Simulation summary

Mn6Bi2P (P-62m) (ferromagnetic (0001) sheets with alternating magnetization) was studied in r2SCAN-L, where its magnetic moment equals 0.4 μ_B/atom.
Within DFT (PBEsol), SmTlTe2 (R-3m) is found to have a magnetic moment of 1.3 μ_B/atom.
Within DFT (PBEsol), triiron boride (Fe3B) (I-42m) (biaxially strained by -1.2% in the (100) plane) is found to have a magnetic moment of 1.3 μ_B/atom.
NiCoSi (P4/nmm) was studied in vdW-DF-C09, where its magnetic moment equals 0.0 μ_B/atom.
Within SCAN+rVV10, Cr6FePt5 (Immm) (remark: doubtful) is found to have a magnetic moment of 0.6 μ_B/atom.
RhCo3Ni2Ga6 (I4/mmm) (biaxially strained by -3% in the (110) plane) was studied in hybrid DFT (HSE06), where its magnetic moment equals 0.4 μ_B/atom.
Ba2CoZnO2S2 (P3m1) was studied in DFT (r2SCAN), where its magnetic moment equals 0.4 μ_B/atom.
FePd5Sb (P4/mmm) (uniaxially strained by -2.25% along [110]) was studied in mBEEF, where its magnetic moment equals 0.0 μ_B/atom.
Mn3CoPtNi7 (Pmm2) was studied in hybrid DFT (HSE06), where its magnetic moment equals 1.6 μ_B/atom.
Within optB88-vdW, UFeGa5 (P4/mmm) (uniaxially strained by +3% along [110]) is found to have a magnetic moment of 0.0 μ_B/atom.
Within MS1, NbCoCu4 (F-43m) (using the NbIrCu4 cell parameters) is found to have a magnetic moment of 0.2 μ_B/atom.
Within HSEsol, NbCoSe2 (P-4m2) (biaxially strained by +3.6% in the (001) plane) is found to have a magnetic moment of 0.2 μ_B/atom.